Simulation summary

With ωB97X-D3(BJ), we obtain for the gas-phase protolysis Rh(CH2CHCHCH2)Cp + CH3SH → Rh(CH2CHCHCH2)(CH3S) + CpH a Rh-C distance (reacting bond in the first reactant) of 2.20 Å, a Rh-C Mayer bond order (reacting bond in the first reactant) of 1.89, a Hirshfeld charge on the Rh in the first reactant of 0.34 e, a H-S distance (reacting bond in the second reactant) of 1.34 Å and a H-S Mayer bond order (reacting bond in the second reactant) of 0.98.

Calculations on the product complex of the gas-phase ligand exchange Rh(EtCp)(cod) + AlH3 → RhH(cod) + AlH2(EtCp) (singlet; cod: 1,5-cyclooctadiene) with ωB97X-D3(BJ) yield a Rh-C distance (bond that the reaction breaks) of 3.44 Å, a Rh-C Mayer bond order (bond that the reaction breaks) of 0.03, a Al-H distance (bond that the reaction breaks) of 1.83 Å, a Al-H Mayer bond order (bond that the reaction breaks) of 0.45, a Rh-H distance (bond that the reaction forms) of 1.66 Å and a Rh-H Mayer bond order (bond that the reaction forms) of 0.51.